| crystal | space group | system | theory | remark | result |
|---|---|---|---|---|---|
| orthorhombic Sc₂YN₃ | Immm | at 2 GPa | DFT-PBE | - | lowest optical phonon at the zone centre (negative if imaginary) 148.0 cm⁻¹ |
| tetragonal PbPd₂La₂ | P4/mbm | - | PET-MAD-S 1.6 (machine-learned potential) | without LO-TO splitting | top optical phonon 138 cm-1 |